PET-OMat-S (machine-learned potential) predicts that B2 Co1 Ni1 (space group P2₁/m, no. 11) has a volume per atom of 8 Å³ per atom. DFT-LDA gives chalcopyrite LiGaTe₂ (remark: doubtful: it includes the strain energy of another functional's geometry) a ΔHf of -0.6 eV per atom. DFT (PBE) predicts that O8 Si1 Sn2 Ti1 (space group Pm, no. 6) has a ΔHf of -2.1 eV per atom. DFT (PBE) predicts that the (11-20) surface of Al3NPAs (space group P3m1) (3.7 Å film) has a conduction band minimum below the vacuum level of 3.7 eV. PBE0@PBE gives a two-dimensional structure of ordered CdIBr₀.₅Cl₀.₅ a calculated band-gap energy of 4.2 eV. DFT (PBE) predicts that a (100)-oriented Al3 N2 P1 surface (space group Imm2, no. 44) (8.4 Å slab) has an average nearest-neighbor distance of 1.944 Å, a film thickness measured between the outermost atomic centers of 7.784 Å and a shortest interatomic distance d_min of 1.809 Å. PBE+D3(BJ) gives a two-dimensional structure of Sb2 Se2 Te1 (space group R3m, no. 160) (1-layer) a cleaving energy of 0.5 J m-2. DFT (PBE) predicts that the (110) surface of LiBi (space group P4/mmm) (11.8 Å film) (remark: doubtful: it includes the strain energy of another functional's geometry) has a surface energy per unit area of 0.3 J m-2. DFT (PBE) gives TiMoNH (space group R3m) a DOS within ~0.2 eV of EF of 0.472 states/eV per atom and an average band velocity magnitude at EF of 3.568 10⁵ m/s. r2SCAN+D4 gives a two-dimensional structure of Bi3 Sb1 Te6 (space group Cm, no. 8) (1-layer) (remark: doubtful) an ionization potential (IP) of 5.5 eV. PBE+D3(BJ) predicts that Ti3MoSe4Te3S (space group Pm) has a crystal density of 6.211 g/cm^3, an average nearest-neighbor distance of 2.550 Å, a unit-cell parameter a of 6.048 Å, a unit-cell edge length b of 3.379 Å, a lattice constant c of 12.70 Å and a β (conventional cell) of 90.73 deg. DFT (PBE) gives a (001)-oriented O1 S1 Sn1 surface (space group P2₁3, no. 198) (11.5 Å slab) (remark: doubtful: it includes the strain energy of another functional's geometry) a surface energy per unit area of 0.5 J m-2. PBE+D3 gives ordered Bi₂S₁.₅Se₁.₅ (space group C2/m, no. 12) a me* of 0.15 mₑ. DFT (PBEsol) predicts that a (100)-oriented Ga1 Pb2 Sn2 surface (space group P2/c, no. 13) (18.3 Å slab) has a DOS within ~0.2 eV of EF of 0.415 states/eV per atom. optB88-vdW predicts that a sheet of WMoSe3Te (space group Pmn21) (1 layer) has a me* of 0.54 mₑ. DFT (PBEsol) predicts that a (110)-oriented anatase TiO₂ surface (4.0 Å slab) has an ionization potential (IP) of 6.0 eV. Experimentally, TiO2 (anatase, I41/amd) has an ionisation energy of 7.3 eV (valence band maximum relative to vacuum).